First-principles data

At the PBEsol level, Mn<sub>3</sub>Nb<sub>2</sub>Ti [P4/mmm] (+1% strain along the [100] axis, no transverse cell relaxation) shows a minimum optical phonon frequency ω<sub>min</sub> at the Γ point (imaginary modes negative) of 96.84 1/cm.
According to r2SCAN, ordered Cd<sub>0.5</sub>Mg<sub>0.5</sub>S [Pmn2<sub>1</sub>] has a minimum optical phonon frequency ω<sub>min</sub> at the Γ point (imaginary modes negative) of 50.31 1/cm, a mean clamped-ion dielectric constant of 4.514 and a long-wavelength index of refraction (isotropic average) of 2.125.
According to r2SCAN, AlIrOsHf [F-43m] has a minimum optical phonon frequency ω<sub>min</sub> at the Γ point (imaginary modes negative) of 177.6 1/cm, an average lattice thermal conductivity at 300 K of 26.12 W/(m·K) and an orientation-averaged phonon thermal conductivity at 300 K for isotopically pure material of 26.70 W/(m·K).
According to PBEsol, SnRhTa [F-43m] has a minimum optical phonon frequency ω<sub>min</sub> at the Γ point (imaginary modes negative) of 163.9 1/cm, an average lattice thermal conductivity at 300 K of 18.91 W/(m·K) and an orientation-averaged phonon thermal conductivity at 300 K for isotopically pure material of 19.26 W/(m·K).
At the PBEsol level, lead zirconate titanate 50/50 (Pb<sub>2</sub>ZrTiO<sub>6</sub>) [Cm] (under biaxial strain of -3% in the (010) plane) shows a minimum optical phonon frequency ω<sub>min</sub> at the Γ point (imaginary modes negative) of 24.81 1/cm.
According to r2SCAN, GaLuK<sub>2</sub>O<sub>4</sub> [P2/m] has a minimum optical phonon frequency ω<sub>min</sub> at the Γ point (imaginary modes negative) of 89.49 1/cm, a mean clamped-ion dielectric constant of 3.555 and a long-wavelength index of refraction (isotropic average) of 1.885.
According to PBEsol, B4PAsSb2 [Pmm2] has a minimum optical phonon frequency ω<sub>min</sub> at the Γ point (imaginary modes negative) of 107.2 1/cm.
At the r2SCAN level, AlGa<sub>5</sub>N<sub>2</sub>P<sub>4</sub> [P3m1] (under biaxial strain of -1.6% in the (11-20) plane) shows a minimum optical phonon frequency ω<sub>min</sub> at the Γ point (imaginary modes negative) of 52.34 1/cm.
According to HSE06, PtLi<sub>5</sub> [P-62m] has a minimum optical phonon frequency ω<sub>min</sub> at the Γ point (imaginary modes negative) of 130.8 1/cm.
According to r2SCAN, Hg<sub>2</sub>AgBS<sub>4</sub> [I-4] (at the lattice parameters of AgHg<sub>2</sub>BSe<sub>4</sub>) has a minimum optical phonon frequency ω<sub>min</sub> at the Γ point (imaginary modes negative) of 17.11 1/cm.
At the PBEsol level, AlGaB<sub>2</sub>Sb<sub>4</sub> [Cm] shows a minimum optical phonon frequency ω<sub>min</sub> at the Γ point (imaginary modes negative) of 44.05 1/cm.
At the PET-OMAD-S (machine-learned potential) level, CaP4 [P21/c] shows a minimum optical phonon frequency ω<sub>min</sub> at the Γ point (imaginary modes negative) of 77.13 1/cm.
At the PET-OMat-S (machine-learned potential) level, MgCd2CuO4 [R3m] shows a minimum optical phonon frequency ω<sub>min</sub> at the Γ point (imaginary modes negative) of 33.10 1/cm.
At the PBEsol level, ordered TaMo<sub>0.5</sub>W<sub>1.5</sub> [Cmmm] shows a minimum optical phonon frequency ω<sub>min</sub> at the Γ point (imaginary modes negative) of 62.40 1/cm, an electron-phonon coupling parameter of 0.233 and a mean free path of electrons at 300 K of 18.72 nm.
At the BLYP level, Sc2O3 [P63/mmc] (on the lattice of In2O3) shows a minimum optical phonon frequency ω<sub>min</sub> at the Γ point (imaginary modes negative) of -126.9 1/cm.
According to r2SCAN, LuCaNaH<sub>6</sub> [P-6] (under biaxial strain of -1% in the (0001) plane) has a minimum optical phonon frequency ω<sub>min</sub> at the Γ point (imaginary modes negative) of 47.67 1/cm, a mean clamped-ion dielectric constant of 4.227, a long-wavelength index of refraction (isotropic average) of 2.056 and a birefringence (n<sub>e</sub> − n<sub>o</sub>) of 0.037.